crystal	theory	remark	BDE at 0 K [eV]
the gas-phase dissociation ReCl → Re + Cl	PBE0-D3(BJ)//ωB97X-D3(BJ)	not checked against measurements; includes a large, rough spin-orbit shift; a ground state's spin is unsure	3.49
the gas-phase dissociation MoCp(OMe)2 → MoCp(OMe) + OCH3	ωB97M-V//ωB97X-D3(BJ)	not checked against measurements	3.26
vapor-phase Ta(CF3)F4 splitting into neutral TaF4 and CF3 fragments	B2GP-PLYP-D3(BJ)//ωB97X-D3(BJ)	not checked against measurements	2.70
vapor-phase InH(NH3) splitting into neutral InH and NH3 fragments	CCSD(T)//ωB97X-D3(BJ)	not checked against measurements	0.34